Computed values

| formula | symmetry | functional | remark | mixing energy relative to Mo3VS2Se6 and Mo3VTe2Se6 in the Pm structure [meV atom⁻¹] |
|---|---|---|---|---|
| monoclinic Mo3VTeSSe6 | Pm, no. 6 | DFT (LDA) | doubtful: it includes the strain energy of another functional's geometry | -5.758 |